DFT results

When a Nb dopant on a Pt site in TiSnPt2Se8 (P-1) (1 out of 4) is calculated with MS-B86bl, the density of states within about 0.4 eV of the Fermi level is 0.206 states/eV per atom. When VMoPt14 (P4/mmm) is calculated with r2SCAN+rVV10, the density of states within about 0.4 eV of the Fermi level is 0.969 states/eV per atom, the spin polarisation near the Fermi level is 13.17 % and the largest spin moment on one atom is 1.446 μB. We ran PBEsol on WMoRuCo5 (Amm2) and found that its density of states within about 0.4 eV of the Fermi level is 0.911 states/eV per atom. When a Sb dopant on a Bi site in Cu2BiO4 (C2/c) (1 out of 4) is calculated with AM05, the density of states within about 0.4 eV of the Fermi level is 0.464 states/eV per atom, the spin polarisation near the Fermi level is 2.84 %, the net spin moment of the cell is 2.029 μB and the largest spin moment on one atom is 0.318 μB. When PdGe3P2 (P1) is calculated with r2SCAN, the density of states within about 0.4 eV of the Fermi level is 0.141 states/eV per atom. We ran HSEsol on a neutral Ni-site vacancy (site 4 of 4) in La3YNi8 (Cm) (36-atom simulation cell) and found that its density of states within about 0.4 eV of the Fermi level is 0.435 states/eV per atom. We ran N12 on WPt2 (Immm) and found that its density of states within about 0.4 eV of the Fermi level is 0.528 states/eV per atom. We ran AM05 on Si substituting for Ge in CoNi5Ge2 (Pbam) (1 in 8) and found that its density of states within about 0.4 eV of the Fermi level is 0.903 states/eV per atom, its spin polarisation near the Fermi level is -24.12 %, its net spin moment of the cell is 4.358 μB and its largest spin moment on one atom is 0.592 μB. When a Sn dopant on a Bi site in SrCuBi (P-6m2) (1 out of 8) is calculated with r2SCAN (remark: doubtful), the density of states within about 0.4 eV of the Fermi level is 0.247 states/eV per atom. When Sr2MgZn4Si3 (P-4m2) is calculated with PBEsol, the density of states within about 0.4 eV of the Fermi level is 0.256 states/eV per atom. We ran r2SCAN+rVV10 on RhMnSe4 (P-1) and found that its density of states within about 0.4 eV of the Fermi level is 0.449 states/eV per atom, its spin polarisation near the Fermi level is 10.34 % and its largest spin moment on one atom is 3.273 μB. When CrMn2Co (Fm-3m) is calculated with PBEsol (remark: doubtful), the density of states within about 0.4 eV of the Fermi level is 0.620 states/eV per atom, the spin polarisation near the Fermi level is 31.71 % and the largest spin moment on one atom is 2.333 μB. When a neutral Cu vacancy in RuCo2CuAl4 (R-3m) (32-atom cell) is calculated with HSE06, the density of states within about 0.4 eV of the Fermi level is 0.377 states/eV per atom. We ran r2SCAN on a neutral H interstitial in Sc2PBi (R-3m) (28-atom cell) and found that its density of states within about 0.4 eV of the Fermi level is 0.316 states/eV per atom. We ran r2SCAN on TiMoS2Se2 (Pm) and found that its density of states within about 0.4 eV of the Fermi level is 0.235 states/eV per atom. We ran rev-vdW-DF2 on a Pd dopant on an Au site in Zr2AuAl2 (C2/m) (25% Pd doping) and found that its density of states within about 0.4 eV of the Fermi level is 0.682 states/eV per atom. When Sc3IrO (Cmcm) is calculated with HSE06, the density of states within about 0.4 eV of the Fermi level is 0.527 states/eV per atom. When Al substituting for Co in Zr5CoPb3 (P63/mcm) (1 in 4) is calculated with HISS, the density of states within about 0.4 eV of the Fermi level is 0.613 states/eV per atom. We ran HSEsol on monteponite (cadmium monoxide) and found that its density of states within about 0.4 eV of the Fermi level is 0.009 states/eV per atom. We ran SG4 on Ga substituting for Si in Rh2Si (Pnma) (1 in 8) and found that its density of states within about 0.4 eV of the Fermi level is 0.682 states/eV per atom. When a neutral Zr-site vacancy (site 2 of 3) in Zr7TiN8 (P4/mmm) (32-atom simulation cell) is calculated with r2SCAN, the density of states within about 0.4 eV of the Fermi level is 0.339 states/eV per atom. We ran PBEsol on a neutral Au-site vacancy (9-fold site) in Au2Al (Cmc21) (36-atom simulation cell) and found that its density of states within about 0.4 eV of the Fermi level is 0.295 states/eV per atom. We ran TPSS on trimolybdenum heptaantimonide (Im-3m) and found that its density of states within about 0.4 eV of the Fermi level is 0.834 states/eV per atom. We ran HLE17 on Sc2TiRu3Si3 (Cm) and found that its density of states within about 0.4 eV of the Fermi level is 0.480 states/eV per atom.